Computed values

ZnCuAg4 (C2/m) was studied in PET-MAD-S 1.6 (machine-learned potential), where its Voigt–Reuss–Hill shear modulus equals 28.12 GPa, its Hill-averaged Young's modulus equals 76.81 GPa, its ν (Hill average) equals 0.366, its aggregate compressional wave velocity V_P equals 3.680 km/s, its polycrystalline shear wave velocity equals 1.694 km/s and its θ_D from the mean sound velocity equals 226.3 K.